Simulation summary

1. PdTe$_5$ (space group P2/m), (100) surface plane, 20.3 Å thick layer: PBEsol theoretical band gap 0.0 eV
2. TiCoGeSi (space group Pmn2$_1$): PBEsol volume 13 Å³/atom
3. Ta$_2$Te$_3$, neutral tantalum vacancy (11-fold site) in a sheet, simulation box of 30 atoms: r2SCAN+SOC (remark: doubtful) work function 4.6 eV
4. Mn2Fe2Ni3 (space group I4mm): PBEsol (remark: doubtful) density of states within about 0.4 eV of the Fermi level 1.226 states/eV per atom, spin polarisation near the Fermi level 9.90 %, largest spin moment on one atom 2.423 μB
5. NbIrIn (space group P$\bar{6}$2m), (10$\bar{1}$0) surface plane, 13.3 Å thick layer: PET-OMat-S (machine-learned potential) surface energy 1.7 J/m2
6. trinickel boride (Ni$_3$B) (space group P1), iron atom occupying a nickel lattice site (next to 3 B and 10 Ni), 1-in-24 replacement: PBEsol density of states within about 0.4 eV of the Fermi level 0.868 states/eV per atom, spin polarisation near the Fermi level -6.83 %, net spin moment of the cell 2.791 μB, largest spin moment on one atom 2.121 μB
7. magnesium acetylide (MgC$_2$) (space group P4$_2$/mnm), niobium atom occupying a magnesium lattice site, 1-in-16 replacement: r2SCAN net spin moment of the cell 1 μB
8. La$_4$CuZn (space group P4/mmm), (110) surface plane, 10.5 Å thick layer: HSE06 theoretical band gap 0.0 eV